Task: estimate the HSE06 on r2SCAN geometries result for an W atom dissolved interstitially in amorphous LaAlO$_3$ (Fermi level at mid-gap) (remark: not checked against measurements; a learned potential made the glass).
Answer: most stable charge state 4 e

Task: estimate the HSE06 on r2SCAN geometries result for interstitial Ge at the perfect screw dislocation in Si (Fd-3m) (Burgers vector 1/2⟨110⟩, line along ⟨110⟩, core structure: glide set, reconstructed with a double period, one defect per 15.4 Å of line) (remark: not checked against measurements).
Answer: equilibrium charge state q at the dislocation core for E$_F$ = E$_{VBM}$ + E$_g$/2 0.00 e, most stable charge state in the bulk with the Fermi level at mid-gap 2 e, core-site defect level (0/-1) above bulk E$_v$ 0.81 eV and +2/0 charge-state transition energy in the bulk crystal, away from the dislocation, referenced to the bulk valence band edge 0.63 eV

Q: What does PBEsol on r2SCAN geometries give for an interstitial Mn atom in organosilicate glass (SiCOH) with a single methyl group per Si (Fermi level at mid-gap) (remark: not checked against measurements; the glass is a bond-switching model; a higher charge may be more stable; no lower charge was tried)?
A: The most stable charge state is 0.00 e.

Task: estimate the HSE06 on r2SCAN geometries result for Au substituting for Ga at an undissociated screw dislocation in GaAs (F-43m) (Burgers vector 1/2⟨110⟩, line along ⟨110⟩, core structure: glide set, reconstructed with a double period, one defect per 16.0 Å of line) (remark: not checked against measurements).
Answer: equilibrium charge state q at the dislocation core for E$_F$ = E$_{VBM}$ + E$_g$/2 0.00 e, most stable charge state in the bulk with the Fermi level at mid-gap -1 e, core-site defect level (+2/0) above bulk E$_v$ 0.26 eV, core-site defect level (0/-1) above bulk E$_v$ 0.70 eV, core-site defect level (-1/-2) above bulk E$_v$ 1.11 eV and +1/0 charge-state transition energy in the bulk crystal, away from the dislocation, referenced to the bulk valence band edge 0.02 eV

Task: estimate the HSE06 on r2SCAN geometries result for the C vacancy at the Si core of the vacancy-type Frank partial dislocation in SiC (P6$_3$mc) (4H polytype, Burgers vector 1/4[0001], line along ⟨11-20⟩, fault plane (0001), lowest core structure found, one defect per 12.3 Å of line) (remark: not checked against measurements).
Answer: equilibrium charge state q at the dislocation core for E$_F$ = E$_{VBM}$ + E$_g$/2 0.00 e, most stable charge state in the bulk with the Fermi level at mid-gap 2 e, core-site defect level (+2/+1) above bulk E$_v$ 0.99 eV, core-site defect level (+1/0) above bulk E$_v$ 1.23 eV, +2/+1 charge-state transition energy in the bulk crystal, away from the dislocation, referenced to the bulk valence band edge 1.66 eV and +1/0 charge-state transition energy in the bulk crystal, away from the dislocation, referenced to the bulk valence band edge 1.70 eV

Q: What does r2SCAN give for an Ti atom dissolved interstitially in amorphous AlN (Fermi level at mid-gap) (remark: not checked against measurements; a learned potential made the glass; an electronic state is unsure)?
A: The most stable charge state is 1 e.

Task: estimate the r2SCAN+rVV10 on r2SCAN geometries result for an W atom dissolved interstitially in amorphous Si$_3$N$_4$ (Fermi level at mid-gap) (remark: not checked against measurements; a learned potential made the glass; no lower charge was tried; the guest binds to a flaw of the glass in some cells).
Answer: most stable charge state 0.00 e

Q: What does HSE06 on r2SCAN geometries give for Al-site Mg at the 30° P-core Shockley partial in AlP (F-43m) (Burgers vector 1/6⟨112⟩, line along ⟨110⟩, glide plane (111), core structure: glide set, with its core atoms paired along the line, one defect per 15.5 Å of line) (remark: not checked against measurements)?
A: The equilibrium charge state q at the dislocation core for E$_F$ = E$_{VBM}$ + E$_g$/2 is -1 e, the most stable charge state in the bulk with the Fermi level at mid-gap is -1 e and the 0/-1 charge-state transition energy in the bulk crystal, away from the dislocation, referenced to the bulk valence band edge is 0.15 eV.

Q: What does HSE06 on r2SCAN geometries give for Si substituting for Ge at an undissociated screw dislocation in Ge (Fd-3m) (Burgers vector 1/2⟨110⟩, line along ⟨110⟩, core structure: glide set, reconstructed with a double period, one defect per 16.1 Å of line) (remark: not checked against measurements; an electronic state is unsure)?
A: The thermodynamically stable defect charge state at the core, E$_F$ at 48% of the band gap above the VBM is 0.00 e and the lowest-formation-energy charge state in the bulk crystal, E$_F$ − E$_V$ = 48% of E$_g$ is 0.00 e.

Q: What does DD-PBE0 on r2SCAN geometries give for an extra Sn atom in amorphous TiO2 (Fermi level at mid-gap) (remark: not checked against measurements; a learned potential made the glass)?
A: The most stable charge state is 4 e.

Task: estimate the PBEsol on r2SCAN geometries result for an extra Y atom in amorphous sp²-bonded BN (Fermi level at mid-gap) (remark: not checked against measurements; the glass is a bond-switching model).
Answer: most stable charge state 1 e

Q: What does HSE06 on r2SCAN geometries give for substitutional Mn on the In site at the In-core 90° Shockley partial in InP (F-43m) (Burgers vector 1/6⟨112⟩, line along ⟨110⟩, glide plane (111), core structure: glide set, with the double-period reconstruction, one defect per 16.7 Å of line) (remark: not checked against measurements)?
A: The thermodynamically stable defect charge state at the core, E$_F$ at 64% of the band gap above the VBM is 1 e, the lowest-formation-energy charge state in the bulk crystal, E$_F$ − E$_V$ = 64% of E$_g$ is -1 e and the 0/-1 charge-state transition energy in the bulk crystal, away from the dislocation, referenced to the bulk valence band edge is 0.11 eV.